Computed values

With rev-vdW-DF2, we obtain for Al(C2H5)2(C5H7O2) at the Al/Rh-terminated RhAl (110) surface (acac: acetylacetonate) a ΔE_ZPE,ads of -0.04 eV, a net charge of the adsorbed species by Bader analysis of -1.19 e, a ΔΦ (after minus before adsorption) at one adsorbate per 1.77 nm² of -0.46 eV and a largest harmonic frequency of the adsorbed species of 3033 cm^-1. Calculations on gaseous GaCl⁻ (doublet, anion of: gallium monochloride) with ωB97X-D3(BJ) yield a r(Ga-Cl) of 2.373 angstrom. Calculations on one He atom in amorphous Si2N2O (at one cell's lowest site, centred 2.76 Å from the nearest atom of the undisturbed glass, closest contact He to N 2.78 Å) with r²SCAN on r²SCAN+rVV10 geometries (remark: not checked against measurements; a learned potential made the glass) yield an energy of solution from the gas phase (negative if energetically favourable) of 0.06 eV. Calculations on the reaction Sr-O + H2O → Sr-OH + H-O of one molecule with one Sr-O bond in SrTiO3 glass (site: one bond selected for low TS energy, length: 2.76 Å, attacked Sr neighbours: 7 O, leaving O neighbours: 2 Ti + 2 Sr, angles to the bond at O: 93°, 95°, 135°) with r²SCAN+rVV10 (remark: this method missed its lab check on reaction energies; a learned potential made the glass; other bonds change too; the search is unsure in glasses with a metal; the attacked bond doesn't fully break) yield an energy of reaction from the separated gas molecule and glass, negative when energetically favored of -0.82 eV. Calculations on atomic O adsorbed on hydroxylated bixbyite Y2O3(111), with 3.1 bridging OH per nm² (adsorbate surface density 0.52 × 10¹⁸ m⁻²) with r²SCAN+rVV10 (remark: a bond of the surface opens) yield an E_def(surface) of 1.75 eV, an adsorbate-slab interaction energy, excluding deformation energies of -4.77 eV, a nonlocal dispersion contribution to the adsorption energy of -0.10 eV, a zero-point vibrational energy difference upon adsorption of 0.08 eV and a highest adsorbate harmonic frequency of 862 cm^-1. Calculations on Al/Ir-terminated IrAl(110) with adsorbed CH3CNCH with rev-vdW-DF2 (remark: this method missed its lab check) yield a formation energy relative to CH4(g), NH3(g) and H2(g) of 3.30 eV. Calculations on butanoic acid adsorbed on methylated amorphous SiO2 (a model of SiOCH), with 2.8 Si-CH3 and 1.4 OH per nm² (1.45 nm² cell) with r²SCAN+rVV10 (remark: one patch of a glass that a learned potential made; the slab may have a lower form) yield a change in the cell's dipole moment on adsorption (positive if its positive end points outward) of 0.10 e Å, a ΔE_ZPE of adsorption of 0.06 eV and a harmonic adsorption entropy at 250 °C and 1 bar of -187 J/(mol K). With rev-vdW-DF2, we obtain for the bond-breaking step that turns adsorbed CH3Cl into adsorbed CH3 plus chlorine adatom on Ni/Si-terminated NiSi(111) (remark: not checked against measurements) an energy change of the surface reaction, each species adsorbed on its own of -2.48 eV. With RPBE//rev-vdW-DF2, we obtain for CH3CH(CH3)NC(CH3)N on Al-terminated θ-CuAl2(001) (remark: the same calculation in rev-vdW-DF2 missed its lab check) a formation energy relative to CH4(g), NH3(g) and H2(g) of 4.49 eV. With r²SCAN, we obtain for monoclinic (P21/c) HfO2 with Gd on 6.25% and Ti on 3.12% of cation sites and compensating vacancies on 1.56% of O sites (stress-free, Hf29Gd2TiO63 SQS supercell, one configuration) (remark: not checked against measurements) a total energy difference with respect to the polar Pca2_1 polymorph of -54.0 meV per formula unit. With HSE06 (relaxed in HSE06), we obtain for interstitial oxygen in amorphous indium gallium zinc oxide (In:Ga:Zn = 2:3:1) (at a site where it rests at charge 0 as a peroxide ion, with O bonded to Ga at 1.91 Å, In at 2.13 Å, and O bonded to Zn at 2.05 Å, In at 2.25 Å, In at 2.62 Å) (remark: a learned potential made the glass; not checked against measurements, and a related check on crystals missed; one site in one model) an E_CBM - E(−/0) of 0.76 eV, an E_CBM - E(2−/−) of 1.40 eV, an E(2−/0) - E_VBM of 1.49 eV, an acceptor ionization energy (−/0) of 1.81 eV and an E(2−/−) - E_VBM of 1.17 eV. Calculations on the InF⁺ + OH dissociation channel of isolated InF(OH)⁺ with ωB97M-V//ωB97X-D3(BJ) (remark: not checked against measurements) yield a fragmentation energy at 0 K of 3.18 eV. Calculations on gaseous ZnH(vinyl) (name: hydrido(vinyl)zinc) with CCSD(T)//ωB97X-D3(BJ) (remark: not checked against measurements) yield a vertical ionization potential of 10.22 eV and an adiabatic ionization potential of 9.33 eV. With rev-vdW-DF2, we obtain for SiHCl(ads) → SiCl(ads) + H(ads) on hexagonal MoSi2(10-11) (Si termination) (remark: this method missed its lab check; an earlier saddle may be higher; no saddle was found on the path) a peak energy of the proposed reaction pathway with respect to the adsorbed reactant of 0.06 eV. Calculations on the gas-phase reaction BMe2(NCO) → BMe2 + NCO with a collision-limit estimate on CCSD(T)//PBE0-D3(BJ) (remark: not checked against measurements) yield an upper-bound log10 k(p→∞) at 200 °C, with k in s⁻¹ of -43.6, an upper-bound log10 k(p→∞) at 300 °C, with k in s⁻¹ of -32.7 and an upper-bound log10 k(p→∞) at 400 °C, with k in s⁻¹ of -25.0. Calculations on zinc incorporated at one Si lattice site 3.1 Å beneath the Si-terminated (111) surface of TiSi2 (C54) (a < b < c setting) with BEEF-vdW on rescaled rev-vdW-DF2 geometries (remark: the same calculation in rev-vdW-DF2 missed its lab check on pure metals; the clean surface is partly reconstructed) yield a Zn-for-Si substitution energy vs. solid zinc and silicon of 0.83 eV and an E_segr from a like site at 4.4 Å depth to this site (negative if exothermic) of -0.12 eV. With scalar-relativistic Hartree-Fock, we obtain for an isolated system of one neutral manganese atom and one neutral lead atom (lowest electronic state found, head-on collision, vs. center-of-mass energy) (remark: not checked against measurements; lacks spin-orbit coupling, which matters here) a distance of closest approach at 1 eV of 2.246 angstrom, a distance of closest approach at 3 eV of 2.067 angstrom, a distance of closest approach at 10 eV of 1.782 angstrom, a distance of closest approach at 30 eV of 1.493 angstrom, a distance of closest approach at 100 eV of 1.178 angstrom and a distance of closest approach at 300 eV of 0.902 angstrom. With r²SCAN+rVV10, we obtain for AlCl3 adsorbed on hydroxylated monoclinic HfO2(001) with 7.6 × 10¹⁴ bridging OH per cm² (molecular adsorption, coverage 0.95 nm⁻²) (remark: not checked against measurements; at best metastable, as a reacted form is lower in r2SCAN+rVV10) an energy of adsorption from half an isolated Al2Cl6 molecule of -2.10 eV. With scalar-relativistic CCSD(T), we obtain for an isolated system of one neutral lithium atom and one neutral germanium atom (lowest-lying state found, measured from the free-atom dissociation limit) (remark: not checked against measurements) a pair interaction energy at an interatomic distance of 0.3 Å of 793.7 eV, a pair interaction energy at an interatomic distance of 0.35 Å of 551.7 eV, a pair interaction energy at an interatomic distance of 0.4 Å of 401.1 eV, a pair interaction energy at an interatomic distance of 0.45 Å of 300.4 eV, a pair interaction energy at an interatomic distance of 0.5 Å of 228.0 eV and a pair interaction energy at an interatomic distance of 0.6 Å of 133.0 eV. With GGA-PBEsol, we obtain for the band of the Si-O stretch of OH bonded to Si (one mode per cell) at the reacting site after the step O-H* + Hf(NEtMe)4 → O-Hf(NEtMe)3* + HNEtMe on 2×1-reconstructed (100) face of silicon with each row consisting of identically oriented OH–Si–Si–H dimers (1.2 nm² supercell) (remark: not checked against measurements; the product may have lower forms; rough, from few k-points) a sum of the two in-plane components of the infrared intensity per cell of 26 km/mol. Calculations on a free-standing wire, 0.63 nm across and running along [110], of rhodium metal (Fm-3m, #225) (6 atoms in one repeat length) with RPBE on rescaled r²SCAN geometries (remark: functionals differ widely on its moments) yield a g(EF), electronic density of states per atom at the Fermi level of 2.26 states/(eV atom). Calculations on gaseous B2H6 (name: diborane) with ωB97M-V without VV10//ωB97X-D3(BJ) (remark: not checked against measurements) yield a rotationally averaged electronic polarisability in the static limit of 5.02 Å³. With ωB97M-V/C-PCM//B3LYP-D4, we obtain for the aqueous cleavage of the B-O bond of [B(OH)F2-OSiH3]⁻ (a cluster model of borosilicate glass) by water (helped by H3PO4) (3 extra explicit H2O, [etchant] = 1 M, dissociative mechanism) (remark: this method missed its lab check) a ΔG‡(25 °C, largest rise from reactants or any earlier minimum) of 72.3 kJ/mol and a log10(k_Eyring/s⁻¹) per bond at 25 °C with 1 mol/L etchant of 0.1. Calculations on the appearance of Fe⁺ from gas-phase FeBr under electron impact (co-products: Br + 2 e⁻) with r²SCAN-D4//ωB97X-D3(BJ) (remark: not checked against measurements; includes a large, rough spin-orbit shift; a ground state's spin is unsure) yield a thermodynamic energy threshold E_thr at 0 K of 11.05 eV. Calculations on gaseous Co(MeCp) (name: (methylcyclopentadienyl)cobalt) with ωB97M-V without VV10//ωB97X-D3(BJ) (remark: not checked against measurements) yield a rotationally averaged electronic polarisability in the static limit of 13.5 Å³. Calculations on a Zn atom (neighbours O at 1.95, 1.95, 2.13 and 2.28 Å; nearest metal Zn at 2.93 Å; 2.0 Å from the defect) at an O vacancy (charge +1; the missing O was bonded to 1 In, 1 Ga and 1 Zn; nearest metals In at 1.9 Å, Zn at 2.0 Å, Ga at 2.7 Å, Zn at 3.4 Å and Ga at 3.5 Å) in amorphous In-Ga-Zn oxide (In:Ga:Zn = 1:2:1) with LAK on r²SCAN geometries (remark: not checked against measurements; a learned potential made the glass; it may ionize in a larger cell; the isotropic part lacks core polarization; this form is never the stable one in HSE06) yield an isotropic HFCC of ⁶⁷Zn of 141 MHz, a ⁶⁷Zn hyperfine principal value (smallest in magnitude) of 136 MHz, a principal value of A(⁶⁷Zn) with the second-largest magnitude of 137 MHz and a ⁶⁷Zn hyperfine coupling Azz (largest-magnitude principal value) of 152 MHz. With rev-vdW-DF2, we obtain for an ordered monolayer of the thiol C8H18S (R-SH → RS* + ½ H2, R = octyl) on (111) face of bare silver (molecular coverage 5.56 nm⁻², 2 per periodic cell) (remark: this kind of calculation missed its lab check; without the metal adatoms that real thiolates bind; such changes were mostly too negative) a coating-induced work function change of -0.95 eV. With r²SCAN, we obtain for 4H-SiC (P63mc) with Ga on 2.78% of the Si sites (1.3×10²¹ cm⁻³) (periodic array of neutral dopants, site beside 4 C (hexagonal), at the undoped r2SCAN lattice, site symmetry 3m) (remark: not checked against measurements; another form is close in energy, and other methods may prefer it) an interatomic distance from Ga averaged over its first nearest neighbors (1NN) of 1.997 angstrom, a min. NN distance of Ga of 1.985 angstrom, a longest bond length around Ga of 2.001 angstrom, a deviation of the gallium position from the ideal site of 0.02 angstrom, a mean undoped-host bond length at the substitution site of 1.888 angstrom and a direction-averaged linear strain of the lattice at zero stress of 0.189 %. Calculations on a single Co adatom on one layer of pseudomorphic Cu on Ru(0001) with r²SCAN+rVV10 (remark: the added element's arrangement is assumed) yield an energy change on exchange with a surface atom of -0.509 eV. Calculations on the aqueous-phase reaction between HF and Ge(OH)3(OGeF(OH)2) producing GeF2(OH)2 and Ge(OH)4 (undissociated species, c = 1 mol/L, pure H2O as implicit solvent only) with LC-ωPBE-D3(BJ)/SMD//B3LYP-D4 (remark: checked against only a few measurements; the continuum hydrates HF too weakly) yield a reaction Gibbs energy ΔrG at 25 °C of -21.1 kJ/mol. With r²SCAN, we obtain for an In atom (bonded to 5 O; to 6 O without the defect; 2.52 Å from the defect) at interstitial H (charge +1; as a hydroxyl; nearest metals In at 2.5 Å, In at 2.6 Å, In at 2.7 Å, In at 2.7 Å and In at 2.7 Å) in In2O3 in the amorphous phase (remark: not checked against measurements; a learned potential made the glass; without the cell's charged background, about 0.2 eV higher per unit of positive charge; with the core hole its sign may differ) an initial-state ΔBE(In 1s) vs. the In mean in the defect-free film of 0.30 eV and an In 1s BE shift (initial state only, same atom, defective minus pristine) of 0.09 eV. Calculations on the gas-phase dissociation CoOCl2⁺ (rearranged) → CoCl2⁺ + O with ωB97M-V//ωB97X-D3(BJ) (remark: not checked against measurements; unsure, as CCSD(T) disagrees) yield a fragmentation energy at 0 K of 1.74 eV.